r²SCAN run on CeMoN₂ (Pnma), (012) facet finished: surface energy per unit area = 1.72 J/m^2
HSE06 run on triclinic CaSi₂O₅ finished: calculated minimum direct energy gap = 7.18 eV
r²SCAN run on Fe8Al2Si (C2/m) finished: elongation of the Wulff shape = 1.02, flatness of the equilibrium crystal shape = 1.051, dominant facet family's share of the equilibrium crystal shape (ECS) area = 22 %, average surface energy of the equilibrium crystal shape = 2.16 J/m^2, E_form (5 nm NP) = 0.034 eV per atom, sphericity of the equilibrium crystal shape = 0.96
r²SCAN run on Ta₅Mo₄Fe (P4/mmm), (001) facet finished: r2SCAN-calculated hydrogen adsorption energy ΔE_H = -0.63 eV, r2SCAN-calculated nitrogen adsorption energy ΔE_N = -2.85 eV, E_ads(H) − E_ads(N) (r2SCAN) = 2.22 eV
DD-r2SCANH with spin-orbit coupling run on Bi2Si3O9 (P63/m) finished: DD-r²SCANH direct–fundamental gap difference E_g,dir − E_g = 0.00 eV
the study of a defect (r2SCAN, against HSE06's band edges, with one trapped carrier's self-interaction removed) run on GaAl₇N₈ (Cm), Ca dopant on a Ga site (CaGa) finished: E_f(defect) at E_F = (E_V + E_C)/2 for the most favorable chemical potentials = 2.45 eV
RPBE run on Ti₂CuSb₃ (P-4m2), (001) facet, slab: large finished: RPBE adsorption energy of H = -0.08 eV
r²SCAN run on Co8Al16B (R3m), no spin finished: E_form = -0.28 eV per atom
r²SCAN run on HfZrRu₂ (Fm-3m), (331) facet finished: vacuum work function = 3.76 eV
r²SCAN run on ZnBe₂S₃ (Cc) finished: incompressibility = 90 GPa
r²SCAN run on CrCd4In7Sn4As16 (I-4), (103) surface finished: surface energy per unit area = 0.66 J/m^2
r2SCAN+rVV10 run on zincospiroffite (Zn₂Te₃O₈) finished: net spin moment = 0.00 μB/atom